DFT results

LAK on r2SCAN geometries run on amorphous InGaZnO4 (cooled at 3 K/ps), O atom (bonded to 1 Ga and 2 Zn at 1.81 to 1.89 Å), defect-free, quenched sample 4 (remark: such values missed their lab check; a learned potential made the glass) finished: ¹⁷O C_Q = 4.14 MHz